Computed values

zinc-blende CuCl [F-43m], (110) surface; r2SCAN+rVV10; ionisation energy 5.4 eV
BaTiV<sub>2</sub>O<sub>6</sub> [Cmc2<sub>1</sub>]; r2SCAN+U; E<sub>f</sub> -2.9 eV atom⁻¹
Rb3O [P63/mcm]; optB86b-vdW; total magnetic moment per atom 0.0 μB per atom
BeSi<sub>2</sub>O<sub>5</sub> [Pnma]; r2SCAN meta-GGA; E<sub>f</sub> -2.9 eV atom⁻¹